1. (001)-oriented orthorhombic Hf₂TiN₃ surface (Immm), slab thickness = 18.7 Å: DFT (PBEsol) work function 3.62 eV
2. (110)-oriented rock-salt scandium phosphide surface, slab thickness = 11.3 Å: DFT (PBEsol) work function 4.23 eV
3. (100)-oriented orthorhombic PdNiGe₂ surface (Pmn2₁), slab thickness = 3.5 Å: DFT-LDA work function 4.96 eV
4. (10-10)-oriented trigonal PtCrSb₂ surface (P-3m1), slab thickness = 3.6 Å: DFT (PBE) work function 4.74 eV
5. (10-10)-oriented rhombohedral ZrTiN₂ surface (R-3m), slab thickness = 5.3 Å: DFT-LDA work function 4.04 eV
6. (11-20)-oriented hexagonal ZrNbN₂ surface (P-6m2), slab thickness = 6.1 Å: r2SCAN meta-GGA work function 3.83 eV
7. (11-20)-oriented rhombohedral NiAl₆ surface (R-3m), slab thickness = 5.6 Å: r2SCAN meta-GGA work function 4.26 eV
8. LiCu2P2 (I4/mmm), (100) surface, 5.8 Å film: DFT (PBE) work function 4.15 eV
9. CuNi3 (Pm-3m), (111) surface, 8.1 Å film: DFT (PBEsol) work function 5.22 eV
10. (100)-oriented rutile vanadium dioxide surface, slab thickness = 11.4 Å: DFT-LDA (remark: doubtful) work function 6.03 eV [measured: VO2 (P21/c): work function 4.81 eV]
11. (11-20)-oriented hexagonal CoAg surface (P-6m2), slab thickness = 4.1 Å: DFT (PBE) work function 4.32 eV
12. Ta₂WSi₆, (001) thin film, approximately 13 Å in thickness, {0001}-oriented with respect to the parent hexagonal axes: revPBE work function 3.87 eV
13. (001)-oriented monoclinic FeNi₂ surface (P2/m), slab thickness = 12.1 Å: DFT (PBEsol) work function 5.12 eV
14. rhombohedral TaAsCl (R3m), freestanding sheet, layer number N = 1: rev-vdW-DF2 (remark: doubtful) work function 5.07 eV
15. molybdenum, (111) thin film, with a thickness of about 10 Å: DFT (PBE) work function 3.99 eV
16. 3R-NbS2 (R3m), sheet, 2 layers: optB88-vdW work function 6.32 eV